## CdZn3O4 [Pmn21, no. 31]
the study of doping limits (r2SCAN, against HSE06's band edges) results
E_CBM − E_pin for n-type doping: -1.72 eV
E_pin(p-type) − E_VBM: 0.15 eV

## Cu2ZnSiTeS3 [Cm]
the study of doping limits (r2SCAN+rVV10, against HSE06's band edges) results
E_CBM − E_pin for n-type doping: 1.23 eV
E_pin(p-type) − E_VBM: 0.04 eV
minimum of the electron and hole doping limits: 0.04 eV

## TlIn2GaTe4 [I222, no. 23]
the study of doping limits (r2SCAN+rVV10, against HSE06's band edges) results
E_CBM − E_pin for n-type doping: 0.11 eV

## KMgSb [P4/nmm, no. 129]
the study of doping limits (r2SCAN, against HSE06's band edges) results
E_CBM − E_pin for n-type doping: -0.121 eV
E_pin(p-type) − E_VBM: -0.59 eV

## SrY2Se4 [Pnma, no. 62]
the study of doping limits (r2SCAN+rVV10, against HSE06's band edges) results
E_CBM − E_pin for n-type doping: -0.52 eV
E_pin(p-type) − E_VBM: -0.10 eV

## BeZnGe2As4 [I-4, no. 82]
the study of doping limits (r2SCAN, against HSE06's band edges) results
E_CBM − E_pin for n-type doping: 0.27 eV
E_pin(p-type) − E_VBM: -0.31 eV

## SrBi4Te7 [P-3m1, no. 164]
the study of doping limits (r2SCAN+rVV10, against HSE06's band edges) results
E_CBM − E_pin for n-type doping: 0.338 eV
E_pin(p-type) − E_VBM: 0.47 eV

## CuIn2AsSe2 [I-4m2, no. 119]
the study of doping limits (r2SCAN+rVV10, against HSE06's band edges) results
E_CBM − E_pin for n-type doping: -0.46 eV
E_pin(p-type) − E_VBM: 0.19 eV